DFT results

Formula & Case & Theory & Remark & ¹⁷O quadrupole coupling C_Q (eQV_zz/h) [MHz] \\
\hline
amorphous InGaZnO4 (cooled at 270 K/ps) & O atom (bonded to 1 In and 2 Ga; 2.72 Å from the defect) at interstitial H (charge -1; as H on metal; nearest metals Ga at 1.6 Å, Zn at 3.0 Å, In at 3.0 Å, Zn at 3.1 Å and Ga at 3.2 Å) & HSE06 on r2SCAN geometries & such values missed their lab check; a learned potential made the glass; usually not the lowest form at this charge; includes a lasting rearrangement of the glass & 5.18 \\